wurtzite AlN with 16.7% Dy on the cation sublattice (cell and ions relaxed to zero stress, single Al40Dy8N48 SQS cell) was studied in DFT-r2SCAN, where its ε_⊥^S (static, E ⊥ c) equals 9.14 and its ε_33^S (static) equals 11.25. wurtzite Al0.75Sc0.25N with 50% Ga on the cation sublattice (cell and ions relaxed to zero stress, single Ga24Sc12Al12N48 SQS cell) was studied in DFT-PBEsol, where its ε_⊥^S (static, E ⊥ c) equals 10.51 and its ε_33^S (static) equals 12.91. zinc- and hafnium-codoped wurtzite AlN, with 8.33% and 8.33% of cation sites occupied, respectively ((0001) film, 0% biaxial strain, one Al40Zn4Hf4N48 SQS) was studied in r2SCAN+rVV10 (remark: not checked against measurements), where its ε_⊥^S (static, E ⊥ c) equals 8.55 and its ε_33^S (static) equals 11.33. Within r2SCAN+rVV10, zinc- and zirconium-codoped wurtzite GaN, with 4.17% and 4.17% of cation sites occupied, respectively (cell and ions relaxed to zero stress, single Ga44Zn2Zr2N48 SQS cell) (remark: not checked against measurements) is found to have an ε_⊥^S (static, E ⊥ c) of 9.94 and an ε_33^S (static) of 11.23. wurtzite AlN with 16.7% Lu on the cation sublattice ((0001) film, 0% biaxial strain, one Al40Lu8N48 SQS) was studied in DFT-PBEsol (remark: not checked against measurements), where its ε_⊥^S (static, E ⊥ c) equals 9.11 and its ε_33^S (static) equals 11.38. Within DFT-PBEsol, wurtzite AlN with B on 8.33% of the cation sites and Lu on 8.33% of the cation sites (stress-free, one quasi-random Al40B4Lu4N48 cell) is found to have an ε_⊥^S (static, E ⊥ c) of 9.40 and an ε_33^S (static) of 11.09. calcium- and hafnium-codoped wurtzite AlN, with 8.33% and 8.33% of cation sites occupied, respectively ((0001) film, +3% biaxial strain, one Al40Ca4Hf4N48 SQS) was studied in DFT-PBEsol (remark: not checked against measurements), where its ε_⊥^S (static, E ⊥ c) equals 9.85 and its ε_33^S (static) equals 13.12. Within DFT-r2SCAN, wurtzite AlN with Dy on 8.33% of the cation sites (stress-free, one quasi-random Al44Dy4N48 cell) is found to have an ε_⊥^S (static, E ⊥ c) of 8.46 and an ε_33^S (static) of 10.22. wurtzite Al0.75Sc0.25N doped with O (6.25% of anion sites), charge-compensated by cation vacancies (2.08% of cation sites) ((0001) film, +1% biaxial strain, one Al35Sc12N45O3 SQS) was studied in r2SCAN+rVV10 (remark: not checked against measurements), where its ε_⊥^S (static, E ⊥ c) equals 9.00 and its ε_33^S (static) equals 11.96. wurtzite ZnO with 8.33% Be on the cation sublattice ((0001) film, +2% biaxial strain, one Zn44Be4O48 SQS) was studied in DFT-r2SCAN (remark: not checked against measurements), where its ε_⊥^S (static, E ⊥ c) equals 9.22 and its ε_33^S (static) equals 10.09. wurtzite Al0.75Sc0.25N with substitutional Be on 6.25% of cations, charge-compensated by N vacancies on 2.08% of the N sublattice (cell and ions relaxed to zero stress, single Al33Sc12Be3N47 SQS cell) was studied in DFT-PBEsol, where its ε_⊥^S (static, E ⊥ c) equals 9.92 and its ε_33^S (static) equals 12.57. Within r2SCAN+rVV10, wurtzite GaN with Ca on 33.3% of the cation sites and Ta on 16.7% of the cation sites (stress-free, one quasi-random Ga24Ca16Ta8N48 cell) (remark: not checked against measurements) is found to have an ε_⊥^S (static, E ⊥ c) of 12.99 and an ε_33^S (static) of 14.33. wurtzite AlN with 33.3% Sc on the cation sublattice ((0001) film, +3% biaxial strain, one Al32Sc16N48 SQS) was studied in DFT-r2SCAN (remark: not checked against measurements), where its ε_⊥^S (static, E ⊥ c) equals 9.96 and its ε_33^S (static) equals 16.09. wurtzite Al0.67Sc0.33N with 16.7% Y on the cation sublattice ((0001) film, +1% biaxial strain, one Al24Sc16Y8N48 SQS) was studied in DFT-PBEsol (remark: not checked against measurements), where its ε_⊥^S (static, E ⊥ c) equals 11.39 and its ε_33^S (static) equals 18.89. wurtzite ZnO with Mg on 50% of the cation sites ((0001) film at 0% biaxial strain, one quasi-random Zn24Mg24O48 cell) was studied in DFT-PBEsol (remark: not checked against measurements), where its ε_⊥^S (static, E ⊥ c) equals 7.29 and its ε_33^S (static) equals 8.43. wurtzite ZnO with 16.7% Cd on the cation sublattice (cell and ions relaxed to zero stress, single Zn40Cd8O48 SQS cell) was studied in r2SCAN+rVV10 (remark: not checked against measurements), where its ε_⊥^S (static, E ⊥ c) equals 9.35 and its ε_33^S (static) equals 10.21. Hf-doped wurtzite Al0.75Sc0.25N with Hf on 12.5% of cation sites and charge-compensating vacancies on 4.17% of cation sites (cell and ions relaxed to zero stress, single Al28Sc12Hf6N48 SQS cell) was studied in DFT-PBEsol, where its ε_⊥^S (static, E ⊥ c) equals 10.53 and its ε_33^S (static) equals 18.93. Within DFT-PBEsol, Ge-doped wurtzite Al0.75Sc0.25N with Ge on 6.25% of cation sites and charge-compensating vacancies on 2.08% of cation sites (cell and ions relaxed to zero stress, single Al32Sc12Ge3N48 SQS cell) is found to have an ε_⊥^S (static, E ⊥ c) of 9.89 and an ε_33^S (static) of 13.08. wurtzite Al0.83Sc0.17N with Y on 4.17% of the cation sites (stress-free, one quasi-random Al38Sc8Y2N48 cell) was studied in DFT-PBEsol, where its ε_⊥^S (static, E ⊥ c) equals 9.51 and its ε_33^S (static) equals 12.03. strontium- and hafnium-codoped wurtzite AlN, with 25% and 25% of cation sites occupied, respectively (cell and ions relaxed to zero stress, single Al24Sr12Hf12N48 SQS cell) was studied in DFT-r2SCAN, where its ε_⊥^S (static, E ⊥ c) equals 12.01 and its ε_33^S (static) equals 14.92. Within DFT (LDA), sodium- and indium-codoped wurtzite ZnO, with 4.17% and 4.17% of cation sites occupied, respectively (cell and ions relaxed to zero stress, single Zn44Na2In2O48 SQS cell) (remark: not checked against measurements) is found to have an ε_⊥^S (static, E ⊥ c) of 9.52 and an ε_33^S (static) of 10.42. Al-doped wurtzite Zn0.67Mg0.33O with Al on 4.17% of cation sites and charge-compensating vacancies on 2.08% of cation sites (cell and ions relaxed to zero stress, single Zn29Mg16Al2O48 SQS cell) was studied in DFT (LDA) (remark: not checked against measurements), where its ε_⊥^S (static, E ⊥ c) equals 7.52 and its ε_33^S (static) equals 8.71. Within DFT (LDA), w-AlN with 25% In on the cation sublattice, ordered as complete columns parallel to c (unstrained Al36In12N48 supercell) is found to have an ε_⊥^S (static, E ⊥ c) of 9.06 and an ε_33^S (static) of 10.46. Within DFT-HSE06, magnesium- and titanium-codoped wurtzite Al0.67Sc0.33N, with 8.33% and 8.33% of cation sites occupied, respectively (cell and ions relaxed to zero stress, single Al24Sc16Ti4Mg4N48 SQS cell) is found to have an ε_⊥^S (static, E ⊥ c) of 9.88 and an ε_33^S (static) of 15.34. wurtzite AlN with Mg on 8.33% of the cation sites and Ta on 4.17% of the cation sites (stress-free, one quasi-random Al42Mg4Ta2N48 cell) was studied in DFT (LDA), where its ε_⊥^S (static, E ⊥ c) equals 8.46 and its ε_33^S (static) equals 10.26. Within DFT-HSE06, magnesium- and silicon-codoped wurtzite Al0.75Sc0.25N, with 8.33% and 8.33% of cation sites occupied, respectively (cell and ions relaxed to zero stress, single Al28Sc12Si4Mg4N48 SQS cell) is found to have an ε_⊥^S (static, E ⊥ c) of 9.08 and an ε_33^S (static) of 12.49. zinc- and titanium-codoped wurtzite AlN, with 8.33% and 8.33% of cation sites occupied, respectively ((0001) film, -3% biaxial strain, one Al40Zn4Ti4N48 SQS) was studied in DFT (LDA) (remark: not checked against measurements), where its ε_⊥^S (static, E ⊥ c) equals 8.77 and its ε_33^S (static) equals 10.87. Within DFT (LDA), wurtzite AlN with Ca on 8.33% of the cation sites and Si on 8.33% of the cation sites ((0001) film at +3% biaxial strain, one quasi-random Al40Ca4Si4N48 cell) (remark: not checked against measurements) is found to have an ε_⊥^S (static, E ⊥ c) of 9.39 and an ε_33^S (static) of 11.02. Ti-doped wurtzite ZnO with Ti on 4.17% of cation sites and charge-compensating vacancies on 4.17% of cation sites (cell and ions relaxed to zero stress, single Zn44Ti2O48 SQS cell) was studied in DFT (LDA) (remark: not checked against measurements), where its ε_⊥^S (static, E ⊥ c) equals 9.26 and its ε_33^S (static) equals 10.65. Within DFT-HSE06, sodium- and yttrium-codoped wurtzite ZnO, with 8.33% and 8.33% of cation sites occupied, respectively (cell and ions relaxed to zero stress, single Zn40Na4Y4O48 SQS cell) (remark: not checked against measurements) is found to have an ε_⊥^S (static, E ⊥ c) of 8.45 and an ε_33^S (static) of 11.49. Zr-doped wurtzite Al0.75Sc0.25N with Zr on 18.8% of cation sites and charge-compensating vacancies on 6.25% of cation sites (cell and ions relaxed to zero stress, single Al24Sc12Zr9N48 SQS cell) was studied in DFT-r2SCAN, where its ε_⊥^S (static, E ⊥ c) equals 11.00 and its ε_33^S (static) equals 27.17. Within DFT-r2SCAN, zinc- and vanadium-codoped wurtzite AlN, with 16.7% and 8.33% of cation sites occupied, respectively (cell and ions relaxed to zero stress, single Al36Zn8V4N48 SQS cell) (remark: the gap is narrow, which makes responses unsure) is found to have an ε_⊥^S (static, E ⊥ c) of 9.73 and an ε_33^S (static) of 11.60.